{"formula": "Br3CdPZn2", "sg": "Pm, #6", "xc": "r²SCAN+rVV10", "remark": "without LO-TO splitting", "highest phonon wavenumber at q = 0 (without LO–TO splitting) [cm^-1]": 402}
{"formula": "SSeTa", "sg": "P63mc, #186", "xc": "vdW-DF3-opt2", "formation energy [eV per atom]": -1.0}
{"formula": "HfLi2N2", "sg": "P-3m1, #164", "xc": "r2SCAN meta-GGA", "electronic contribution to the dielectric constant from r2SCAN": 6.43}
{"formula": "P3Rb2", "sg": "Fddd, #70", "xc": "HSE06 hybrid DFT", "calculated energy band gap [eV]": 1.7}